Simulation summary

KMgIrH6 (P312) | DFT-r2SCAN | formation energy: -0.4 eV/atom
CuMn2CrO6 (P1, No. 1) | r²SCAN+U | site moments (Cu): -0.63 μB | site moments (Cr): 2.30 μB
AuS2O6F2 (P-1, No. 2) | r²SCAN+rVV10 | mean Bader charge (Au): 1.16 e | mean Bader charge (S): 4.06 e | mean Bader charge (O): -1.31 e | mean Bader charge (F): -0.72 e
Tl4CdV5O15Cl (P4, No. 75) | DFT-r2SCAN | quadrupole coupling size (Cl): 15.0 MHz | highest NQR line (Cl): 7.48 MHz
La6CoGe2S14 (P3, No. 143) | DFT-r2SCAN | mean Bader charge (La): 1.95 e | mean Bader charge (Co): 0.97 e | mean Bader charge (Ge): 1.44 e | mean Bader charge (S): -1.11 e
Ti6C4Sb (Cmcm, No. 63) | DFT-r2SCAN | electrons per atom (filled shells, Ti 3d): 2.8 | band centre from the Fermi level (filled shells, Ti 3d): -2.74 eV | electrons per atom (filled shells, C 2p): 3.4 | band centre from the Fermi level (filled shells, C 2p): -3.36 eV | electrons per atom (filled shells, Sb 5s): 1.5 | band centre from the Fermi level (filled shells, Sb 5s): -10.70 eV
KCuHfF7 (Cmcm, No. 63) | DFT-r2SCAN | bulk modulus: 60 GPa
Ag2AuSn4 (C2/m, No. 12) | DFT-r2SCAN | absorption of a small sphere in water (400 to 700 nm): 12 μm²/μm³ | absorption of a small sphere in water (700 to 1350 nm): 2.5 μm²/μm³
LiYI4 (C2/m, No. 12) | r²SCAN+rVV10 | energy above hull: 10 meV/atom | cohesive energy: 3.49 eV/atom | density: 4.54 g/cm³ | formation energy with spin-orbit coupling: -1.510 eV/atom
Li2FeSnO4 (C2/c, No. 15) | r²SCAN+U | sizes of spin moments (with spin-orbit coupling, Fe): 3.42 μB
TaCoGa5 (P4/mmm, No. 123) | DFT-r2SCAN | shear modulus: 52.7 GPa | Young's modulus: 140 GPa | Poisson ratio: 0.33 | density: 9.23 g/cm³ | hydrostatic bulk modulus: 136 GPa | universal anisotropy index: 0.08
SmRh3 (P6_3/mmc, No. 194) | DFT-r2SCAN | resistivity times mean free path along worst axis: 16.0 ×10⁻¹⁶ Ω m²